Calculated properties

SevenNet-l3i5+D3(BJ) (machine-learned potential) run on trigonal LiCaGaAs2 [P3m1, trigonal], -3.6% biaxial strain in the (0001) plane, other dimensions held (remark: without LO-TO splitting) finished: highest zone-center phonon frequency = 407 cm⁻¹
HSE06@PBE run on BiOF [R-3m], -1.2% biaxial strain in the (0001) plane finished: computed smallest direct gap = 4.412 eV [experiment: unstrained BiOF (P4/nmm): band gap 3.64 eV]
GGA-PBEsol run on orthorhombic KVOS [Pmm2, orthorhombic] finished: formation energy = -1.4 eV per atom
HSE06@PBE run on BAl2N3 [P3m1], at 3 GPa finished: computed smallest direct gap = 5.445 eV
GGA-PBEsol run on hcp Pd [P63/mmc], at 4.5 GPa finished: density of states within about 0.2 eV of the Fermi level = 2.323 states/eV per atom, mean Fermi velocity = 2.379 10⁵ m/s
LDA run on monoclinic Pt3S2Se4 [Cm, monoclinic], -1% uniaxial strain along [001] finished: volume = 18 Å³ per atom
HSE06@PBE run on YLuCl6, nanosheet, +0.75% biaxial strain in its plane finished: computed smallest direct gap = 6.922 eV
LDA run on tetragonal Zn2Ge3Sn3O8 [P4mm, tetragonal] finished: volume = 15 Å³ per atom